{"formula": "the reaction TiBr4* + H* → TiBr3* + HBr* on Si-terminated C49-TiSi2(021) (axes a < c < b)", "xc": "optB88-vdW//rev-vdW-DF2", "remark": "the same calculation in rev-vdW-DF2 missed its lab check; probably too high; only an estimate, as no saddle converged", "activation barrier from the separately adsorbed reactants [eV]": 0.77}
{"formula": "Mo(NH2)F4(a) + H(a) → Mo(NH2)F3(a) + HF(a) step on a β-Mo2N(001) slab with both Mo and N in the terminating layer", "xc": "optB88-vdW//rev-vdW-DF2", "remark": "the same calculation in rev-vdW-DF2 missed its lab check; the barrier may be too low, as DFT didn't follow the whole path", "activation barrier from the separately adsorbed reactants [eV]": 2.12}
{"formula": "the reaction Si3H8* + Cl* → SiH3SiH2SiH2* + HCl* on Si-terminated CoSi2(111)", "xc": "RPBE//rev-vdW-DF2", "remark": "an adsorbed state has a lower form, perhaps behind a barrier; a lower path, on which other bonds change too, may exist; a lower minimum lies just before the saddle; DFT didn't follow the whole path", "activation barrier from the separately adsorbed reactants [eV]": 1.08}
{"formula": "reaction of adsorbed Si3H8 with adsorbed Cl to give adsorbed SiH3SiH2SiH2 and HCl on silicon-terminated PtSi(011) (lattice constants b < a < c)", "xc": "rev-vdW-DF2", "remark": "this method missed its lab check", "activation barrier from the separately adsorbed reactants [eV]": 1.31}
{"formula": "CH2C(O)CHNCH2O* + O* → CH2C(O)CHNCHO* + OH* step on the (111) surface of Cu", "xc": "optB88-vdW//rev-vdW-DF2", "remark": "the same calculation in rev-vdW-DF2 missed its lab check", "activation barrier from the separately adsorbed reactants [eV]": 0.88}
{"formula": "the reaction H2O* + O* → 2 OH* on Ru/Si-terminated CsCl-type RuSi(110)", "xc": "optB88-vdW//rev-vdW-DF2", "remark": "the same calculation in rev-vdW-DF2 missed its lab check", "activation barrier from the separately adsorbed reactants [eV]": 0.27}
{"formula": "elementary step AlH(CH3)2Cl* + TaCl4* → Ta(CH3)Cl4* + AlH(CH3)Cl* on Al-terminated Al3Ta(110)", "xc": "optB88-vdW//rev-vdW-DF2", "remark": "the same calculation in rev-vdW-DF2 missed its lab check; the program warned about an electronic state; the saddle is only one stage's, and another may be higher; the barrier may be too low, as DFT didn't follow the whole path; DFT didn't follow the whole path", "activation barrier from the separately adsorbed reactants [eV]": 2.28}
{"formula": "reaction of adsorbed WCl5 with adsorbed AlH3 to form adsorbed AlH3Cl and WCl4 on W(110)", "xc": "optB88-vdW//rev-vdW-DF2", "remark": "the same calculation in rev-vdW-DF2 missed its lab check; the barrier may be far too high, as the path may not begin at the reactant's lowest pose; only an estimate, as no saddle converged", "activation barrier from the separately adsorbed reactants [eV]": 1.38}
{"formula": "c-[C(CHCH)CCHCHCHCH]* + O* → c-[C(CCH)CCHCHCHCH]* + OH* on Ru(10-15)", "xc": "r²SCAN+rVV10//rev-vdW-DF2", "remark": "the same calculation in rev-vdW-DF2 missed its lab check", "activation barrier from the separately adsorbed reactants [eV]": 1.46}
{"formula": "CHCHCHCO* + O* → CCHCHCO* + OH* step on the (111) surface of Rh", "xc": "rev-vdW-DF2", "remark": "this method missed its lab check", "activation barrier from the separately adsorbed reactants [eV]": 1.28}
{"formula": "MoCl4_ads + H_ads → MoCl3_ads + HCl_ads on the Si termination of hexagonal MoSi2(10-11)", "xc": "r²SCAN+rVV10//rev-vdW-DF2", "remark": "the same calculation in rev-vdW-DF2 missed its lab check; the surface itself rearranges; the saddle is only one stage's, and another may be higher; DFT didn't follow the whole path", "activation barrier from the separately adsorbed reactants [eV]": 1.21}
{"formula": "CH3C(CH2)NC* + O* → CH3C(CH)NC* + OH* step on the (111) surface of Ni", "xc": "optB88-vdW//rev-vdW-DF2", "remark": "the same calculation in rev-vdW-DF2 missed its lab check", "activation barrier from the separately adsorbed reactants [eV]": 1.12}
{"formula": "the reaction NH3* + F* → NH2* + HF* on Ir(111) precovered with 7.8 F per nm²", "case": "1.03 nm² cell", "xc": "r²SCAN+rVV10//rev-vdW-DF2", "remark": "the same calculation in rev-vdW-DF2 missed its lab check on clean surfaces' barriers; a lower path, on which other bonds change too, may exist", "activation barrier from the separately adsorbed reactants [eV]": 1.94, "energy of the transition state less that on the clean surface, both relative to the gas [eV]": -0.44}
{"formula": "elementary step *AlBr + *H → *Al + *HBr over Mo(321)", "xc": "r²SCAN+rVV10//rev-vdW-DF2", "remark": "the same calculation in rev-vdW-DF2 missed its lab check; only an estimate, as no saddle converged", "activation barrier from the separately adsorbed reactants [eV]": 2.54}
{"formula": "CH3CH(CH2)NC(CH3)O* + O* → CH3CH(CH)NC(CH3)O* + OH* step on the (0001) surface of Co", "xc": "rev-vdW-DF2", "remark": "this method missed its lab check", "activation barrier from the separately adsorbed reactants [eV]": 1.10}
{"formula": "the reaction Ti(N(CH3)2)2* + H* → Ti(N(CH3)2)* + HN(CH3)2* on Al-terminated Al3Ti(110)", "xc": "rev-vdW-DF2", "remark": "this method missed its lab check; the saddle is only one stage's, and another may be higher; DFT didn't follow the whole path", "activation barrier from the separately adsorbed reactants [eV]": 1.44}